Computed values

Compound  Case  Functional  Remark  Result
α-cristobalite SiO₂(101) slab with single (Q3) silanols at a coverage of 4.9 nm⁻²  Cl atom (in Cl4W; bonded to W; Cl-W 2.25 Å; one of 2 alike) of the adsorbed product of the step O-H* + WCl5 → O-WCl4* + HCl, surface coverage 0.61 nm⁻²  r2SCAN on r2SCAN+rVV10 geometries  the product may have lower forms; less sure, as electrons probably drifted into a level that the hole pulls down  final-state Bader charge of Cl, including the core-hole charge 0.13 e; number of electrons gained by the adsorbate on core-hole formation from Bader analysis, which overestimates the charge transfer 0.17
clean monoclinic HfO₂(1̄11) slab  Cl atom (bonded to Si, and to Hf of the surface) of intact adsorbed SiMe3Cl, surface coverage 0.76 nm⁻²  r2SCAN on r2SCAN+rVV10 geometries  at best metastable, as a reacted form is lower  ground-state Bader charge of Cl -0.78 e; final-state Bader charge of Cl, including the core-hole charge -0.03 e; number of electrons gained by the adsorbate on core-hole formation from Bader analysis, which overestimates the charge transfer 0.11
amorphous InGaZnO₄ surface with OH at an areal density of 6.9 nm⁻²  Cl atom (in ClH2Si; bonded to Si) of reacted SiH2Cl2 (split into ClH2Si (on O) and Cl (on Ga)), surface coverage 0.86 nm⁻²  r2SCAN on r2SCAN+rVV10 geometries  one small patch, and a learned potential made the glass; the surface is metastable, as it has a lower form; other products may be lower  ground-state Bader charge of Cl -0.76 e; final-state Bader charge of Cl, including the core-hole charge 0.01 e; number of electrons gained by the adsorbate on core-hole formation from Bader analysis, which overestimates the charge transfer 0.13
hydroxylated (1̄11) surface of monoclinic ZrO₂ with 4.5 bridging OH groups per nm²  Cl atom (in Cl3Hf; bonded to Hf) of the adsorbed product of the step O-H* + HfCl4 → O-HfCl3* + HCl, surface coverage 0.75 nm⁻²  r2SCAN on r2SCAN+rVV10 geometries  the product may have lower forms  ground-state Bader charge of Cl -0.66 e; final-state Bader charge of Cl, including the core-hole charge 0.09 e; number of electrons gained by the adsorbate on core-hole formation from Bader analysis, which overestimates the charge transfer 0.23